First-principles data

At the DFT (LDA) level, Fe2Pt3 (R-3m) (spins ferromagnetic) (remark: doubtful) shows a lattice parameter a of 2.633 Å, a length of lattice vector c of 32.29 Å and a nearest-neighbor distance averaged over all atoms of 2.495 Å.